formula & system & functional & remark & result \\
\hline
Cu3Au-type PdCu$_{3}$ & r2SCAN structure & LAK & - & product ρλ of resistivity and mean free path (constant mean free path) 8.08 ×10⁻¹⁶ Ω m² \\
gaseous C3H6 & name: propene & ωB97X-D3(BJ) & - & zero-point energy 2.184 eV \\
gas-phase reaction In(SiCl3)Cl2 → InCl2 + SiCl3 & - & ωB97M(2)//PBE0-D3(BJ) & not checked against measurements & bond dissociation enthalpy at 298 K 249.4 kJ/mol \\
rutile cell of 8 TiO$_{2}$ formula units in which 1 Ga and 1 Ta occupy Ti sites & lowest arrangement found, stress-free, space group Cm, the ideal rutile cell's axes a ≤ b & LDA & the same calculation in r2SCAN+rVV10 missed its lab check; the cell is polar, so this may be a frozen ferroelectric's response; undoped rutile TiO2 comes out much too soft & soft-mode frequency along a 75 cm-1; soft-mode frequency along b 75 cm-1; soft-mode frequency along c 122 cm-1; soft-mode share of the ionic permittivity along a 0.15; soft-mode share of the ionic permittivity along b 0.15; soft-mode share of the ionic permittivity along c 0.12 \\
one rhodium atom on free-standing graphene with a single carbon vacancy whose 3 rim atoms are replaced by nitrogen & - & HSE06+rVV10 on r2SCAN+rVV10 geometries & the same calculation in r2SCAN+rVV10 missed its lab check & binding energy (at its deepest site, against the free atom, positive if bound) 4.01 eV; energy relative to the free atom (at the transition state for passing through) -1.07 eV; energy relative to an adatom on the pristine sheet (at its deepest site) -2.74 eV; energy relative to an adatom on the pristine sheet (at the transition state for passing through) 0.21 eV \\
gaseous MgCp(SH) & name: (cyclopentadienyl)(sulfanyl)magnesium & ωB97M-V without VV10//ωB97X-D3(BJ) & - & dipole moment 2.59 D \\
HF/anatase TiO$_{2}$(001) adsorption system with a bare substrate & coverage 0.78 per nm², reacted: split into F (on Ti) and H (on O), 1 F-H bond opened & r2SCAN+rVV10 & the real surface's reconstruction is left out & shortest bond from adsorbate F to surface Ti 1.81 Å; shortest bond from adsorbate H to surface O 0.98 Å; shortest hydrogen bond (O-H···F, from the surface's H to the acceptor) 1.66 Å \\
amorphous indium gallium zinc oxide with an atomic ratio of In:Ga:Zn = 1:4:1 & O atom (bonded to 3 Ga; 2.99 Å from the defect) at an O vacancy holding two H (charge +2; as one H on metal and a hydroxyl; the missing O was bonded to 3 Ga; nearest metals Ga at 1.8 Å, Ga at 2.4 Å, Ga at 2.8 Å, Ga at 2.9 Å and Ga at 3.1 Å) & r2SCAN & such values missed their lab check; a learned potential made the glass & quadrupole coupling C_Q of ¹⁷O 5.62 MHz; field-gradient asymmetry η 0.36 \\